Crystal & Symmetry & Method & Result \\
\hline
Cu₂O₃ (copper sesquioxide) & R3̄c, No. 167 & r2SCAN+U & density ρ 6.18 g/cm³; energy relative to competing phases 168 meV atom⁻¹ \\
CaCuP & P6₃/mmc, No. 194 & DFT-r2SCAN & density ρ 4.07 g/cm³; energy relative to competing phases -131 meV atom⁻¹; cohesive energy of the solid 4.12 eV per atom; DOS at EF 0.04 per eV per atom \\
CuAg₅ & P4/mmm, No. 123 & DFT-r2SCAN & density ρ 10.22 g/cm³; energy relative to competing phases 44 meV atom⁻¹; cohesive energy of the solid 3.00 eV per atom; DOS at EF 0.26 per eV per atom \\
Sc₄Pt₇Si₂ & Pbam, No. 55 & DFT-r2SCAN & density ρ 12.61 g/cm³; energy relative to competing phases -11 meV atom⁻¹; cohesive energy of the solid 6.28 eV per atom; DOS at EF 0.38 per eV per atom \\
As₂TeS₂ & C2/m, No. 12 & r2SCAN+rVV10 & density ρ 4.60 g/cm³; energy relative to competing phases 45 meV atom⁻¹; cohesive energy of the solid 3.03 eV per atom \\
Al2SiTe & P-3m1 & DFT-r2SCAN & density ρ 3.26 g/cm³; energy relative to competing phases 53 meV atom⁻¹; cohesive energy of the solid 3.71 eV per atom \\
PbZrO₄ & P2/c, No. 13 & DFT-r2SCAN & density ρ 7.62 g/cm³; energy relative to competing phases 35 meV atom⁻¹; cohesive energy of the solid 5.60 eV per atom \\
MgI₂·2H₂O & C2/m, No. 12 & r2SCAN+rVV10 & density ρ 3.36 g/cm³; energy relative to competing phases 0 meV atom⁻¹; cohesive energy of the solid 3.38 eV per atom \\